Calculated properties

We ran DFT-PBEsol on CsCl-type ruthenium aluminide (+1.5% shear deformation between [110] and [001]) and found that its average DOS within approximately ±0.2 eV of the Fermi level is 0.778 states/eV per atom, its ⟨v_F⟩ is 5.659 10⁵ m/s, its orientationally averaged unscreened plasma frequency is 7.893 eV, its ρ × λ (directional average) is 5.510 10⁻¹⁶ Ω m², its energy relative to the unstrained structure is 1.259 meV atom⁻¹ and its shearing stress is 2.048 GPa.
When ScNi₂In (Fm-3m, #225) is calculated with DFT-PBEsol, the mass density is 7.775 g cm⁻³, the mean NN distance is 2.679 Å, the cell length a is 6.187 Å and the average distance from the In site to its 8 nearest neighbors is 2.679 Å.
We ran DFT-PBE on Zr₃NbN₄ (Pm-3m, #221) and found that its cell volume per atom is 12 Å^3/atom.
We ran MACE-MPA-0 (machine-learned potential) on MoNbSi (P3m1, #156) and found that its formation enthalpy is 0.1 eV per atom.